crystal  case  theory  remark  adsorption energy of the pre-reaction complex (negative if exothermic) [eV]
diamond(111):H at one monolayer, one H bonded to each outermost C atom  etch step (*C)3CH + HCl(g) → (*C)2CHCl + *CH (HCl breaking the C-C back bond), simulation box with 0.88 nm² in-plane area  r2SCAN+rVV10  not checked against measurements  -0.15